Compound	Symmetry	Case	Functional	Result
Ag2CrO2	P-3m1	(10-10) surface, 7.6 Å film	MS-B86bl	net magnetization 0.55 μ_B/atom
triclinic ordered ReS0.5Te1.5	P-1	free-standing 2D crystal, 1 layer	vdW-DF	ionization energy 4.89 eV
trigonal TlMnVCl6	P312	-	DFT-PBEsol	elastic stiffness c13 15.83 GPa; elastic stiffness c33 21.90 GPa; elastic stiffness c44 9.04 GPa; maximum spin magnetic moment on a single atom 4.340 μB; ν_H 0.319; longitudinal wave speed c_L in a polycrystal 3.080 km s⁻¹
D019 WIr3	-	aluminum incorporated on the tungsten sublattice (Al_W), 1 in 6	vdW-DF	density of states within about 0.4 eV of the Fermi energy 0.476 states/eV per atom
(11-20)-oriented rhombohedral ZnAlSbTe surface	R3m	6.5 Å film	DFT-r2SCAN	ionization energy 5.31 eV
triclinic Ba2Cd2SeS3O16	P1	-	MACE-MPA-0 (machine-learned potential)	cell volume per atom 14.6 A^3/atom
(101)-oriented tetragonal LaCu2P2 surface	I4/mmm	11.0 Å film	DFT-PBEsol	computed E_gap 0.00 eV
LaAgPb	P63mc	(11-20) surface, 9.7 Å film	HISS+SOC	computed E_gap 0.00 eV
Ti2TaMo6	C2/m	(100) surface, 7.7 Å film	HISS	electron work function 3.91 eV
(100)-oriented tetragonal Ni3Sb surface	I4/mmm	5.5 Å film	DFT (LDA)	electron work function 4.72 eV
monoclinic Na2YScSe4	P2/m	-	HSE06+SOC	computed max. energy gap near E_F 2.322 eV; computed gap between the highest occupied and lowest unoccupied levels 2.322 eV
cubic NpAs	Fm-3m	phosphorus incorporated on the arsenic sublattice (P_As), 1 in 16	DFT (LDA)	density of states within about 0.4 eV of the Fermi energy 3.320 states/eV per atom; degree of spin polarisation around E_F 89.00 %; total magnetization of the cell 60.14 μB; maximum spin magnetic moment on a single atom 3.335 μB